Computed values

(110)-oriented tetragonal RhPd surface (space group P4/mmm, tetragonal), 5.8 Å film / DFT-PBE / density of states within about 0.2 eV of the Fermi level 1.923 states/eV per atom